Simulation summary

Si hop along Si²⁺–O–Si³⁺ (across 9, ∠Si–O–Si = 137°) in model A of the SiO₂/Si(110) interface at a strain of -0.1% by DFT-HSE06 => migration barrier 1.09 eV
B hopping along Si³⁺-O-Si³⁺ at a Si(110)/SiO2 interface, model E (across 21: Si-O-Si 139°) with charge +1 by HSE06 (CP2K, on relaxed structures, arrangements: 3, test path: True) => migration barrier 1.23 eV
O hopping along O-Si⁴⁺-O in amorphous SiO2, model D (around 100: Si-O-Si 133° and 128°) at +7.0% strain by r2SCAN (VASP, on a learned potential's structure) => migration barrier 2.67 eV